Simulation summary

According to transition-state theory on r2SCAN+rVV10 with PBEsol's prefactor, one Co adatom at the triangular-microfaceted B step of the Ti(0001) surface (remark: this method missed its lab check on barriers; the program warned about an electronic state) has a rate per path of hopping on the terrace (25 °C) of 7.8e+09 s⁻¹, a rate per path of hopping on the terrace (100 °C) of 2.6e+10 s⁻¹ and a rate per path of hopping on the terrace (250 °C) of 1e+11 s⁻¹.
At the transition-state theory on RPBE with PBEsol's prefactor level, one Mn adatom at the triangular-microfaceted B step of the Pt(111) surface (remark: the same calculation in r2SCAN+rVV10 missed its lab check on barriers; only a scale, as the barrier is under 3 kT) shows a rate per path of hopping on the terrace (400 °C) of 1.6e+11 s⁻¹.
According to transition-state theory on PBEsol with r2SCAN+rVV10's prefactor, a lone Ta adatom at a square-microfaceted A step on Re(0001) (remark: the same calculation in r2SCAN+rVV10 missed its lab check on barriers) has a rate per path of hopping on the terrace (25 °C) of 4.3e+06 s⁻¹, a rate per path of hopping on the terrace (100 °C) of 6e+07 s⁻¹, a rate per path of hopping on the terrace (250 °C) of 1.2e+09 s⁻¹ and a rate per path of hopping on the terrace (400 °C) of 6.2e+09 s⁻¹.
At the transition-state theory on PBEsol with r2SCAN+rVV10's prefactor level, Al/Al(111), single adatom at an A-type step with alternating Al and Mg edge atoms (remark: the same calculation in r2SCAN+rVV10 missed its lab check on barriers; the adatom is metastable, as it's lower once it enters or rearranges the surface; the added element's arrangement is assumed) shows a rate per path of hopping on the terrace (25 °C) of 1.7e+11 s⁻¹.
At the transition-state theory on RPBE with r2SCAN+rVV10's prefactor level, a lone Ti adatom at a square-microfaceted A step on Ir(111) (remark: the same calculation in r2SCAN+rVV10 missed its lab check on barriers) shows a rate per path of hopping on the terrace (25 °C) of 870000 s⁻¹, a rate per path of hopping on the terrace (100 °C) of 1.9e+07 s⁻¹, a rate per path of hopping on the terrace (250 °C) of 6.2e+08 s⁻¹ and a rate per path of hopping on the terrace (400 °C) of 4.3e+09 s⁻¹.
At the transition-state theory on RPBE with PBEsol's prefactor level, one Mg adatom at the triangular-microfaceted B step of the Hf(0001) surface (remark: the same calculation in r2SCAN+rVV10 missed its lab check on barriers; only a scale, as the barrier is under 3 kT) shows a rate per path of hopping on the terrace (250 °C) of 2e+11 s⁻¹ and a rate per path of hopping on the terrace (400 °C) of 3.7e+11 s⁻¹.
According to transition-state theory on RPBE with r2SCAN+rVV10's prefactor, a lone Fe adatom at a square-microfaceted A step on Ag(111) (remark: the same calculation in r2SCAN+rVV10 missed its lab check on barriers; only a scale, as the barrier is under 3 kT) has a rate per path of hopping on the terrace (25 °C) of 1.1e+11 s⁻¹, a rate per path of hopping on the terrace (100 °C) of 2.1e+11 s⁻¹, a rate per path of hopping on the terrace (250 °C) of 4e+11 s⁻¹ and a rate per path of hopping on the terrace (400 °C) of 5.8e+11 s⁻¹.
According to transition-state theory on RPBE, a lone Mg adatom at a square-microfaceted A step on Co(0001) (remark: the same calculation in r2SCAN+rVV10 missed its lab check on barriers; only a scale, as the barrier is under 3 kT) has a rate per path of hopping on the terrace (25 °C) of 6.3e+11 s⁻¹, a rate per path of hopping on the terrace (100 °C) of 7.4e+11 s⁻¹, a rate per path of hopping on the terrace (250 °C) of 8.8e+11 s⁻¹ and a rate per path of hopping on the terrace (400 °C) of 9.7e+11 s⁻¹.
According to transition-state theory on RPBE with r2SCAN+rVV10's prefactor, a single Ag adatom at an A step (with a square microfacet) of Cu(111) (remark: the same calculation in r2SCAN+rVV10 missed its lab check on barriers; only a scale, as the barrier is under 3 kT) has a rate per path of hopping on the terrace (25 °C) of 2.4e+11 s⁻¹, a rate per path of hopping on the terrace (100 °C) of 3.4e+11 s⁻¹, a rate per path of hopping on the terrace (250 °C) of 4.9e+11 s⁻¹ and a rate per path of hopping on the terrace (400 °C) of 5.9e+11 s⁻¹.
At the transition-state theory on r2SCAN+rVV10 with PBEsol's prefactor level, a lone Sn adatom at a square-microfaceted A step on Rh(111) (remark: this method missed its lab check on barriers; the slab's magnetism may be an artefact) shows a rate per path of hopping on the terrace (25 °C) of 9.8e+09 s⁻¹ and a rate per path of hopping on the terrace (100 °C) of 2.7e+10 s⁻¹.
At the transition-state theory on RPBE with PBEsol's prefactor level, a single Ru adatom at a close-packed step of Nb(110) (remark: the same calculation in r2SCAN+rVV10 missed its lab check on barriers; the adatom is metastable, as it's lower once it enters or rearranges the surface; the slab's magnetism may be an artefact) shows a rate per path of hopping on the terrace (25 °C) of 100000 s⁻¹, a rate per path of hopping on the terrace (100 °C) of 2.8e+06 s⁻¹, a rate per path of hopping on the terrace (250 °C) of 1.2e+08 s⁻¹ and a rate per path of hopping on the terrace (400 °C) of 1e+09 s⁻¹.
At the transition-state theory on r2SCAN+rVV10 with PBEsol's prefactor level, a lone Ru adatom at a square-microfaceted A step on Pd(111) (remark: this method missed its lab check on barriers; the adatom is metastable, as it's lower once it enters or rearranges the surface; the slab's magnetism may be an artefact) shows a rate per path of hopping on the terrace (25 °C) of 9.7e+10 s⁻¹.
According to transition-state theory on RPBE with r2SCAN+rVV10's prefactor, a lone Ir adatom at a square-microfaceted A step on Os(0001) (remark: the same calculation in r2SCAN+rVV10 missed its lab check on barriers) has a rate per path of hopping on the terrace (25 °C) of 0.96 s⁻¹, a rate per path of hopping on the terrace (100 °C) of 310 s⁻¹, a rate per path of hopping on the terrace (250 °C) of 230000 s⁻¹ and a rate per path of hopping on the terrace (400 °C) of 8.8e+06 s⁻¹.
At the transition-state theory on r2SCAN+rVV10 level, a lone Co adatom at a square-microfaceted A step on Mg(0001) (remark: this method missed its lab check on barriers; the adatom is metastable, as it's lower once it enters or rearranges the surface; only a scale, as the barrier is under 3 kT) shows a rate per path of hopping on the terrace (100 °C) of 1.2e+11 s⁻¹, a rate per path of hopping on the terrace (250 °C) of 2.6e+11 s⁻¹ and a rate per path of hopping on the terrace (400 °C) of 4e+11 s⁻¹.
According to transition-state theory on PBEsol, a Mn monomer at a close-packed step on V(110) (remark: the same calculation in r2SCAN+rVV10 missed its lab check on barriers; functionals disagree on its spin; only a scale, as the barrier is under 3 kT) has a rate per path of hopping on the terrace (400 °C) of 1.2e+11 s⁻¹.
According to transition-state theory on RPBE with PBEsol's prefactor, a Zn monomer at a close-packed step on Ta(110) (remark: the same calculation in r2SCAN+rVV10 missed its lab check on barriers) has a rate per path of hopping on the terrace (25 °C) of 4.7e+09 s⁻¹, a rate per path of hopping on the terrace (100 °C) of 1.4e+10 s⁻¹ and a rate per path of hopping on the terrace (250 °C) of 5.3e+10 s⁻¹.